{"compound": "interstitial Sc in amorphous Al2O3", "system": "charge +3, mean over cells", "method": "DD-PBE0 on r2SCAN geometries", "remark": "not checked against measurements; a learned potential made the glass; a lower path may be missing", "E_m for migration 10 Å away from the lowest-energy site [eV]": 4.05}
{"compound": "a-SiO2 with one OH per six Si and one extra Cu atom", "system": "charge 0, mean over cells", "method": "r2SCAN+rVV10 on r2SCAN geometries", "remark": "not checked against measurements; the glass is a bond-switching model; a lower path may be missing", "E_m for migration 10 Å away from the lowest-energy site [eV]": 1.69}
{"compound": "Co interstitial in amorphous SiOCN with an H content of 11%", "system": "charge 0, mean over cells", "method": "PBEsol on r2SCAN geometries", "remark": "not checked against measurements; the glass is a bond-switching model; a lower path may be missing", "E_m for migration 10 Å away from the lowest-energy site [eV]": 2.37}
{"compound": "interstitial K in amorphous In2O3", "system": "charge +1, mean over cells", "method": "r2SCAN", "remark": "not checked against measurements; a learned potential made the glass", "E_m for migration 10 Å away from the lowest-energy site [eV]": 3.07}
{"compound": "Cu interstitial in amorphous SiOCN with an H content of 11%", "system": "charge +1, mean over cells", "method": "PBEsol on r2SCAN geometries", "remark": "not checked against measurements; the glass is a bond-switching model", "E_m for migration 10 Å away from the lowest-energy site [eV]": 1.38}
{"compound": "an extra Cu atom in amorphous La2Si2O7", "system": "charge 0, mean over cells", "method": "HSE06 on r2SCAN geometries", "remark": "not checked against measurements; a learned potential made the glass; charge or spin leaves the guest in some cells", "E_m for migration 10 Å away from the lowest-energy site [eV]": 1.68}
{"compound": "interstitial K in amorphous Na2Si2O5", "system": "charge +1, mean over cells", "method": "DD-PBE0 on r2SCAN geometries", "remark": "not checked against measurements; a learned potential made the glass", "E_m for migration 10 Å away from the lowest-energy site [eV]": 1.03}
{"compound": "additional molybdenum atom in an amorphous Si-rich SiN:H matrix with 13 atomic percent hydrogen", "system": "charge +1, mean over cells", "method": "r2SCAN+rVV10 on r2SCAN geometries", "remark": "not checked against measurements; the glass is a bond-switching model; an electronic state is unsure", "E_m for migration 10 Å away from the lowest-energy site [eV]": 3.21}
{"compound": "Cs_i in CDO (SiCOH), CH3/Si = 2/3", "system": "charge +1, mean over cells", "method": "r2SCAN", "remark": "not checked against measurements; the glass is a bond-switching model", "E_m for migration 10 Å away from the lowest-energy site [eV]": 0.90}
{"compound": "an extra Sr atom in amorphous Al2O3", "system": "charge +2, mean over cells", "method": "PBEsol on r2SCAN geometries", "remark": "not checked against measurements; a learned potential made the glass; a lower path may be missing", "E_m for migration 10 Å away from the lowest-energy site [eV]": 3.79}
{"compound": "interstitial Tl in amorphous Si3N4", "system": "charge +1, mean over cells", "method": "DD-PBE0 on r2SCAN geometries", "remark": "not checked against measurements; a learned potential made the glass; the guest binds to a flaw of the glass in some cells; a lower path may be missing", "E_m for migration 10 Å away from the lowest-energy site [eV]": 6.16}
{"compound": "an extra Mo atom in amorphous Ta2O5", "system": "charge 0, mean over cells", "method": "r2SCAN", "remark": "not checked against measurements; a learned potential made the glass; charge or spin leaves the guest in some cells; a saddle is unconfirmed; an electronic state is unsure", "E_m for migration 10 Å away from the lowest-energy site [eV]": 2.08}